First-principles data

Within GGA-PBEsol, Mg2Hf3TiO10 (magnesium hafnium titanium oxide) [Cm] is found to have an enthalpy of mixing ΔH_mix from the Cmcm end members MgTi2O5 and MgHf2O5 of 9.984 meV/atom.
Within GGA-PBEsol, Mg2HfTi3O10 (magnesium hafnium titanium oxide) [Cm] is found to have an enthalpy of mixing ΔH_mix from the Cmcm end members MgTi2O5 and MgHf2O5 of 12.14 meV/atom.